Calculated properties

InGaAl2O6 (R3), +1% uniaxial strain along [0001]
functional: r2SCAN
strain energy: 0.942 meV/atom
tension-positive uniaxial stress: 3.093 GPa

Rb₂GeSe₃ (No. 12), uniaxial strain ε = -2.4% along [001]
functional: CHGNet 0.3.0 (machine-learned potential)
strain energy: 0.491 meV/atom
tension-positive uniaxial stress: -0.190 GPa

Hf3ZrN4 (C2/m), +1% uniaxial strain along [001]
functional: PET-OMat-S (machine-learned potential)
strain energy: 1.039 meV/atom
tension-positive uniaxial stress: 2.849 GPa

MgCd₂PAs (No. 156), uniaxial strain ε = +1.2% along [112̄0]
functional: MACE-MPA-0 (machine-learned potential)
strain energy: 0.228 meV/atom
tension-positive uniaxial stress: 0.299 GPa

Ga₄Te₂SeS (No. 156), (0001) in-plane biaxial strain of +2.4%
functional: LDA
strain energy: 8.799 meV/atom
half-trace of the in-plane stress tensor (compression negative): 2.220 GPa

W₅Mo intermetallic (No. 65), -3% strain along [100], no Poisson relaxation
functional: PET-OMat-S (machine-learned potential)
strain energy: 23.27 meV/atom
tension-positive uniaxial stress: -15.88 GPa

ε-trinickel nitride, (0001) in-plane biaxial strain of +1%
functional: PET-OMat-S (machine-learned potential)
strain energy: 1.438 meV/atom
half-trace of the in-plane stress tensor (compression negative): 2.322 GPa

magnesium cadmium zinc telluride MgCdZn₂Te₄ (No. 6), biaxially strained by -2.25% in the (001) plane, cell otherwise fixed
functional: PET-OMAD-S+D3(BJ) (machine-learned potential)
strain energy: 10.36 meV/atom
half-trace of the in-plane stress tensor (compression negative): -2.618 GPa

Cu₆Sn₅ intermetallic (No. 15), (001) in-plane biaxial strain of +2%
functional: PET-MAD-S 1.6 (machine-learned potential)
strain energy: 5.746 meV/atom
half-trace of the in-plane stress tensor (compression negative): 2.510 GPa

C (carbon) (No. 166), (0001) in-plane biaxial strain of +2%
functional: rev-vdW-DF2
strain energy: 25.17 meV/atom
half-trace of the in-plane stress tensor (compression negative): 22.02 GPa

titanium niobium molybdenum nitride TiNb₂MoN₄ (No. 156), (112̄0) in-plane biaxial strain of +1%
functional: PET-MAD-S 1.6 (machine-learned potential)
strain energy: 3.618 meV/atom
half-trace of the in-plane stress tensor (compression negative): 5.543 GPa

SiO2 (I-4), +1.5% biaxial strain in the (110) plane
functional: PBE
strain energy: 0.900 meV/atom
half-trace of the in-plane stress tensor (compression negative): 0.901 GPa

Sc₄Fe₂InAl intermetallic (No. 47), (010) in-plane biaxial strain of +1.2%
functional: MACE-MPA-0 (machine-learned potential)
strain energy: 2.500 meV/atom
half-trace of the in-plane stress tensor (compression negative): 1.786 GPa

indium gallium aluminum phosphide In₂GaAl₂P₅ (No. 8), (001) in-plane biaxial strain of -3%
functional: GFN1-xTB (tight binding)
strain energy: 15.24 meV/atom
half-trace of the in-plane stress tensor (compression negative): -3.585 GPa

In₄GaPAs₄ (No. 160), +2.4% strain along [0001], no Poisson relaxation
functional: PBEsol
strain energy: 5.174 meV/atom
tension-positive uniaxial stress: 2.600 GPa

Fe₂Co₃Pt₃ intermetallic (No. 115), (001) in-plane biaxial strain of +0.8%
functional: EAM (force field)
strain energy: 0.606 meV/atom
half-trace of the in-plane stress tensor (compression negative): 0.956 GPa